Calculated properties

| compound | system | functional | remark | result |
|---|---|---|---|---|
| reaction [Hg(H2O)6]²⁺ + C5H7O2⁻ ⇌ [Hg(C5H7O2)(H2O)3]⁺ + 3 H2O in aqueous solution | ligand, in any protonation state: acetylacetonate | ωB97M-V/C-PCM//B3LYP-D4 with no outer waters | the same calculation in ωB97M-V/SMD missed its lab check | log10 of the binding constant at 25 °C 21.9 |
| the aqueous equilibrium [Pt(C2H3N3)(H2O)3]²⁺ + C2H3N3 ⇌ [Pt(C2H3N3)2(H2O)2]²⁺ + H2O | ligand, in any protonation state: 1,2,4-triazole | r2SCAN-D4/SMD//B3LYP-D4 with 12 explicit outer waters | the same calculation in ωB97M-V/SMD missed its lab check; the method's mean absolute error on like measurements is 2.9 log units; a structure keeps a stray imaginary mode | log10 of the binding constant at 25 °C 10.4 |
| complex formation step Hg(H2O)6²⁺ + Br⁻ ⇄ HgBr(H2O)4⁺ + 2 H2O in aqueous medium | - | PBE0-D3(BJ)/SMD//B3LYP-D4 with no outer waters | the same calculation in ωB97M-V/SMD missed its lab check; the method's mean absolute error on like measurements is 10.0 log units | log10 of the binding constant at 25 °C 20.2 |
| ligand exchange [Zn(H2O)6]²⁺ + C5H7NO4²⁻ ⇄ [Zn(C5H7NO4)(H2O)4]⁰ + 2 H2O in aqueous medium | ligand, in any protonation state: L-glutamate | ωB97M-V/SMD//B3LYP-D4 with 12 explicit outer waters | this method missed its lab check; the method's mean absolute error on like measurements is 2.5 log units | log10 of the binding constant at 25 °C 8.5; standard Gibbs energy of reaction at 25 °C -48.4 kJ/mol |
| [Ru(H2O)6]²⁺ + C10H12N2O8⁴⁻ ⇌ [Ru(C10H12N2O8)(H2O)]²⁻ + 5 H2O (aq) | ligand, in any protonation state: ethylenediaminetetraacetate | ωB97M-V/C-PCM//B3LYP-D4 with no outer waters | the same calculation in ωB97M-V/SMD missed its lab check | log10 of the binding constant at 25 °C 65.3 |
| the aqueous equilibrium [Ag(C2H3O2)(H2O)2] + C2H3O2⁻ ⇌ [Ag(C2H3O2)2(H2O)]⁻ + H2O | ligand, in any protonation state: acetate | PBE0-D3(BJ)/SMD//B3LYP-D4 with 12 explicit outer waters | the same calculation in ωB97M-V/SMD missed its lab check; the method's mean absolute error on like measurements is 3.3 log units | log10 of the binding constant at 25 °C -0.4 |
| complex formation equilibrium C6H5N3 + [Co(C6H5N3)(H2O)5]²⁺ ⇌ [Co(C6H5N3)2(H2O)4]²⁺ + H2O in aqueous medium | ligand, in any protonation state: benzotriazole | r2SCAN-D4/SMD//B3LYP-D4 with 12 explicit outer waters | the same calculation in ωB97M-V/SMD missed its lab check; the method's mean absolute error on like measurements is 2.9 log units | log10 of the binding constant at 25 °C 3.2 |
| [Fe(C2H8N2)2(H2O)2]³⁺(aq) + C2H8N2(aq) ⇌ [Fe(C2H8N2)3]³⁺(aq) + 2 H2O | ligand, in any protonation state: ethylenediamine | PBE0-D3(BJ)/SMD//B3LYP-D4 with no outer waters | the same calculation in ωB97M-V/SMD missed its lab check; the method's mean absolute error on like measurements is 10.0 log units | log10 of the binding constant at 25 °C 20.5 |
| reaction of the [Co(C2O4)(H2O)4]⁺ cation with the C2O4²⁻ dianion in water to produce [Co(C2O4)2(H2O)2]⁻ plus 2 H2O | ligand, in any protonation state: oxalate | r2SCAN-D4/SMD//B3LYP-D4 with no outer waters | the same calculation in ωB97M-V/SMD missed its lab check; the method's mean absolute error on like measurements is 10.1 log units | log10 of the binding constant at 25 °C 24.2 |
| the aqueous equilibrium [V(H2O)6]³⁺ + C2H3O2⁻ ⇌ [V(C2H4O2)(OH)(H2O)4]²⁺ + H2O | ligand, in any protonation state: acetate | ωB97M-V/C-PCM//B3LYP-D4 with no outer waters | the same calculation in ωB97M-V/SMD missed its lab check | log10 of the binding constant at 25 °C 25.4 |
| aqueous equilibrium [Pd(SO4)(H2O)3] + SO4²⁻ ⇌ [Pd(SO4)2(H2O)2]²⁻ + H2O | ligand, in any protonation state: sulfate | ωB97M-V/C-PCM//B3LYP-D4 with no outer waters | the same calculation in ωB97M-V/SMD missed its lab check | log10 of the binding constant at 25 °C 15.0 |
| ligand exchange [Co(H2O)6]²⁺ + C7H3NO4²⁻ ⇄ [Co(C7H3NO4)(H2O)3]⁰ + 3 H2O in aqueous medium | ligand, in any protonation state: dipicolinate | r2SCAN-D4/SMD//B3LYP-D4 with 12 explicit outer waters | the same calculation in ωB97M-V/SMD missed its lab check; the method's mean absolute error on like measurements is 2.9 log units; a structure keeps a stray imaginary mode | log10 of the binding constant at 25 °C 11.8 |
| reaction [Ru(C3H2O4)2(H2O)2]⁻(aq) + C3H2O4²⁻(aq) ⇌ [Ru(C3H2O4)3]³⁻(aq) + 2 H2O | ligand, in any protonation state: malonate | r2SCAN-D4/SMD//B3LYP-D4 with 12 explicit outer waters | the same calculation in ωB97M-V/SMD missed its lab check; the method's mean absolute error on like measurements is 2.9 log units | log10 of the binding constant at 25 °C 0.7 |